Relaxed structures from a DFT study of the gas-phase reaction MoCp2 + Si(OOH)(OSiH3)3 → MoH(OOSi(OSiH3)3)Cp2; second reactant: a molecular model of a hydroperoxide, surface modeled: silica

They can include metastable forms and fragments. Learned potentials proposed many of the starting structures.

A free molecule (10 C, 20 H, 1 Mo, 5 O and 4 Si atoms, singlet), relaxed in ωB97X-D3(BJ):
40
pbc="F F F"
Mo -0.529 -1.533 -0.701
C 1.561 -2.428 -0.343
H 1.953 -2.62 0.652
C 0.755 -3.324 -1.122
H 0.47 -4.336 -0.845
C 0.48 -2.661 -2.357
H -0.06 -3.086 -3.199
C 1.102 -1.364 -2.336
H 1.078 -0.612 -3.123
C 1.784 -1.255 -1.108
H 2.284 -0.356 -0.752
C -2.341 -0.664 -1.856
H -2.239 0.057 -2.665
C -2.576 -0.362 -0.501
H -2.577 0.641 -0.077
C -2.626 -1.565 0.246
H -2.783 -1.638 1.319
C -2.466 -2.664 -0.663
H -2.532 -3.72 -0.411
C -2.296 -2.098 -1.963
H -2.207 -2.657 -2.891
H -0.408 -2.033 0.877
O -0.05 0.156 0.321
O 0.034 1.324 -0.572
Si 0.885 2.254 0.49
O 2.391 1.682 0.719
Si 3.177 0.913 1.936
H 2.979 -0.555 1.83
H 2.689 1.376 3.259
H 4.625 1.212 1.806
O 0.113 2.374 1.917
Si -0.679 1.243 2.82
H -2.01 0.911 2.257
H 0.124 0.014 3.028
H -0.901 1.88 4.145
O 1.002 3.731 -0.167
Si 0.141 5.121 -0.018
H 0.434 5.969 -1.2
H -1.316 4.83 0.031
H 0.535 5.844 1.217

The reactants' complex (10 C, 20 H, 1 Mo, 5 O and 4 Si atoms, triplet), relaxed in ωB97X-D3(BJ):
40
pbc="F F F"
Mo -2.163 -0.173 0.003
C -2.23 1.662 -1.425
H -2.166 1.564 -2.509
C -3.425 1.583 -0.647
H -4.437 1.479 -1.036
C -3.053 1.738 0.732
H -3.737 1.78 1.579
C -1.626 1.905 0.792
H -1.031 2.119 1.679
C -1.134 1.858 -0.547
H -0.088 1.934 -0.84
C -1.103 -2.266 0.104
H -0.036 -2.418 -0.057
C -2.116 -2.312 -0.89
H -1.956 -2.502 -1.952
C -3.375 -2.052 -0.264
H -4.35 -2.074 -0.75
C -3.125 -1.845 1.136
H -3.878 -1.672 1.904
C -1.714 -1.976 1.358
H -1.203 -1.924 2.319
O 0.841 -0.172 1.855
H -0.034 -0.002 1.433
O 1.545 1.063 1.616
Si 2.631 0.643 0.43
O 1.846 0.379 -0.966
Si 1.631 -0.755 -2.133
H 1.86 -2.114 -1.581
H 0.242 -0.645 -2.639
H 2.588 -0.508 -3.241
O 3.582 1.935 0.259
Si 3.647 3.165 -0.833
H 4.147 2.659 -2.137
H 4.571 4.196 -0.306
H 2.294 3.748 -1.024
O 3.488 -0.658 0.841
Si 3.292 -2.023 1.743
H 4.546 -2.805 1.607
H 3.066 -1.686 3.167
H 2.161 -2.832 1.223
